{"compound": "W₂Mo(001) surface", "space_group": "Fmmm, No. 69", "system": "thickness t = 13.5 Å", "method": "PBE", "average distance from each atom to its closest neighbor [angstrom]": 2.701, "film thickness t from the outermost nuclear positions [angstrom]": 11.07, "smallest interatomic separation [angstrom]": 2.675}
{"compound": "HfZr₄N₅", "space_group": "R3̄m, No. 166", "system": "Sn-for-Zr substitution (Sn(Zr)) (site 1 of 2), x_Sn = 25%", "method": "PBE", "electronic density of states near the Fermi level (within about 0.4 eV) [states/eV per atom]": 0.213}
{"compound": "D022-TiGa3", "space_group": "I4/mmm", "system": "(100) surface, 7.5 Å film", "method": "PBEsol", "average distance from each atom to its closest neighbor [angstrom]": 2.673, "film thickness t from the outermost nuclear positions [angstrom]": 5.826, "smallest interatomic separation [angstrom]": 2.639}
{"compound": "Ga₄AlSb₅(100) surface", "space_group": "Imm2, No. 44", "system": "thickness t = 8.7 Å", "method": "PBEsol", "surface energy γ [J/m²]": 0.58}
{"compound": "PtNi₃Al₄(110) surface", "space_group": "P4/mmm, No. 123", "system": "thickness t = 10.2 Å", "method": "PBEsol", "theoretical Eg [eV]": 0.00}
{"compound": "lutetium monosulfide (LuS)", "space_group": "P6₃/mmc, No. 194", "system": "(101̄0) surface, thickness t = 9.4 Å", "method": "BLYP", "remark": "doubtful: it includes the strain energy of another functional's geometry", "surface energy γ [J/m²]": 0.58}
{"compound": "L12 Fe₃Ni", "method": "WC", "magnetic moment per atom [μ_B/atom]": 1.77}
{"compound": "β-silicon nitride(0001) surface", "system": "thickness t = 7.3 Å", "method": "PBEsol", "ionization energy [eV]": 5.73}